| formula | space group | theory | volume per atom [Å³/atom] |
|---|---|---|---|
| Ti3GaO | #63 | LDA | 12.8 |